HCHO* → HCO* + H* on Cu(111) | r2SCAN+rVV10//rev-vdW-DF2 (remark: the same calculation in rev-vdW-DF2 missed its lab check) | barrier height from the adsorbed reactant to the transition state 0.76 eV | transition-state energy referenced to the vapour-phase reactant 0.16 eV